formula  space group  functional  mass density [g/cm^3]  total density of states (TDOS) at E_F [per eV per atom]
RbAu2Si2  I4/mmm  GGA-PBEsol  8.59  0.49